We ran BLYP on tetragonal Ru6IrAg [No. 123] and found that its DOS within ~0.4 eV of EF is 1.208 states/eV per atom.
When a lead atom occupying a silicon lattice site in gamma-Nb5Si3 (1 out of 12) is calculated with PBEsol, the DOS within ~0.4 eV of EF is 0.615 states/eV per atom.
We ran r2SCAN on a neutral native strontium interstitial in monoclinic Sr2CaPt8Pd [No. 12] (simulation box of 36 atoms) and found that its DOS within ~0.4 eV of EF is 0.557 states/eV per atom.
When Y2Ir4GaGe3 [P-4m2] is calculated with HSE06, the DOS within ~0.4 eV of EF is 0.425 states/eV per atom.
When a tin atom occupying a silicon lattice site in ε-FeSi-type NiSi (doped with 12.5% tin) is calculated with r2SCAN, the DOS within ~0.4 eV of EF is 0.347 states/eV per atom.
When a neutral indium-on-gold antisite defect in cubic Au3In4 [No. 220] (simulation box of 28 atoms) is calculated with r2SCAN, the DOS within ~0.4 eV of EF is 0.328 states/eV per atom.
When monoclinic MnPd10 [No. 12] is calculated with AM05, the DOS within ~0.4 eV of EF is 1.470 states/eV per atom, the spin polarization near EF is 7.27 % and the highest spin moment of any atom is 4.014 μ_B.
When a hafnium atom occupying a zirconium lattice site (next to 2 N and 2 Ru) in orthorhombic Zr4RuN2 [No. 63] (1 out of 16) is calculated with HSE06, the DOS within ~0.4 eV of EF is 0.351 states/eV per atom.
We ran r2SCAN on tetragonal Pd9Au2Zn [No. 123] and found that its DOS within ~0.4 eV of EF is 0.976 states/eV per atom.
We ran PBEsol on a neutral phosphorus monovacancy in rhombohedral Mg2Fe3P [No. 166] (simulation box of 24 atoms) (remark: not the ground state) and found that its DOS within ~0.4 eV of EF is 0.889 states/eV per atom, its spin polarization near EF is -41.29 %, its cell spin magnetic moment is 20.55 μ_B and its highest spin moment of any atom is 1.928 μ_B.
We ran r²SCAN+rVV10 on a neutral Co-on-Cr antisite in V2CrCo [P4/mmm] (32-atom cell) (remark: doubtful) and found that its DOS within ~0.4 eV of EF is 0.747 states/eV per atom, its spin polarization near EF is 60.70 %, its cell spin magnetic moment is 11.37 μ_B and its highest spin moment of any atom is 1.391 μ_B.
When tetragonal SrCa2LaRu [No. 123] is calculated with MGGAC, the DOS within ~0.4 eV of EF is 0.858 states/eV per atom.
We ran r²SCAN+D3(BJ) on trigonal W3ReS7Se [No. 156] and found that its DOS within ~0.4 eV of EF is 0.208 states/eV per atom.
When a neutral Si vacancy in La3RhIn3Si2 [P31m] (27-atom cell) is calculated with PBEsol, the DOS within ~0.4 eV of EF is 0.545 states/eV per atom.
We ran mBEEF on a neutral Hf vacancy (site 1 of 2) in Hf2Pt3Pd3 [P63/mmc] (32-atom cell) and found that its DOS within ~0.4 eV of EF is 0.490 states/eV per atom.
When a neutral Rh vacancy (11-fold site) in SrRh6As4 [P-6m2] (33-atom cell) is calculated with HSE06, the DOS within ~0.4 eV of EF is 0.342 states/eV per atom.
We ran rev-vdW-DF2 on rhombohedral Pt3In4 [No. 166] and found that its DOS within ~0.4 eV of EF is 0.422 states/eV per atom.
We ran HSE06 on a gallium atom occupying a gold lattice site (7-fold site) in monoclinic Au4Sn2Sb [No. 11] (1 out of 16) and found that its DOS within ~0.4 eV of EF is 0.378 states/eV per atom.
When a molybdenum atom occupying a niobium lattice site in rhombohedral Zr3NbC2N2 [No. 166] (1 out of 4) is calculated with HSE06, the DOS within ~0.4 eV of EF is 0.263 states/eV per atom.
We ran PBEsol on orthorhombic Sc2Cu4Al5Ga [No. 65] and found that its DOS within ~0.4 eV of EF is 0.307 states/eV per atom, its shear modulus (VRH average) is 75.28 GPa, its Young's modulus (Voigt–Reuss–Hill average) is 183.8 GPa, its highest phonon frequency at q = 0 for the cell used in the calculation is 524.3 1/cm, its E_mix (ref. ScCu2Al3 and ScCu2Ga3, both P6/mmm) is -6.904 meV/atom and its ν (Hill average) is 0.221.
We ran HSE06 on orthorhombic Ti3Nb3Ir2 [No. 25] and found that its DOS within ~0.4 eV of EF is 0.659 states/eV per atom.
We ran r2SCAN on a cadmium atom occupying a zinc lattice site in rhombohedral ScHf2Rh4Zn [No. 166] (1 out of 4) and found that its DOS within ~0.4 eV of EF is 0.524 states/eV per atom.
When a ruthenium atom occupying a tantalum lattice site in hexagonal Ta2N [No. 162] (1 out of 18) is calculated with r2SCAN, the DOS within ~0.4 eV of EF is 0.400 states/eV per atom.
When tetragonal Ta3Nb2Au [No. 123] is calculated with vdW-DF-cx, the DOS within ~0.4 eV of EF is 0.980 states/eV per atom.
We ran PBEsol on a neutral Ni vacancy in NiCu2 [P-3m1] (27-atom cell) and found that its DOS within ~0.4 eV of EF is 0.748 states/eV per atom, its spin polarization near EF is -7.65 % and its highest spin moment of any atom is 0.113 μ_B.
We ran HISS on BaIrSO [P21/m] and found that its DOS within ~0.4 eV of EF is 0.291 states/eV per atom.
We ran r2SCAN on an aluminum atom occupying a magnesium lattice site in rhombohedral Mg2TiIn3S8 [No. 166] (1 out of 4) and found that its DOS within ~0.4 eV of EF is 0.192 states/eV per atom, its spin polarization near EF is 69.17 %, its cell spin magnetic moment is 2.862 μ_B and its highest spin moment of any atom is 1.065 μ_B.
When a neutral Hf vacancy in Hf2CSe [P63/mmc] (32-atom cell) is calculated with TM, the DOS within ~0.4 eV of EF is 0.225 states/eV per atom.
When a platinum atom occupying a tantalum lattice site in 2H-TaSe2 (1 out of 8) is calculated with HSE06+D3(BJ) (remark: doubtful: the cells may differ in a second way, such as a distortion that only some of them made, so their differences needn't come from the stated change), the DOS within ~0.4 eV of EF is 0.297 states/eV per atom.
When hexagonal HfRh6SiP3 [No. 174] is calculated with r2SCAN, the DOS within ~0.4 eV of EF is 0.427 states/eV per atom.
When Hf substituting for Zr in ZrTaCo4 [F-43m] (1 in 4) is calculated with HSE06, the DOS within ~0.4 eV of EF is 0.513 states/eV per atom, the spin polarization near EF is 37.24 %, the cell spin magnetic moment is 21.9 μ_B and the highest spin moment of any atom is 1.896 μ_B.
We ran r²SCAN+D3(BJ) on a selenium atom occupying a tellurium lattice site in monoclinic TiSTe [No. 10] (1 out of 8) and found that its DOS within ~0.4 eV of EF is 0.353 states/eV per atom.